First-principles data

Compound	Space group	Method	Result
Zn4Si2O7(OH)2	Cm	the RPA on the volume (on r²SCAN's orbitals)	RPA atomic volume 13.42 A^3/atom
monoclinic Tl$_2$S$_3$	Cc	HSE06	theoretical smallest direct band-gap energy E$_g$,dir 1.79 eV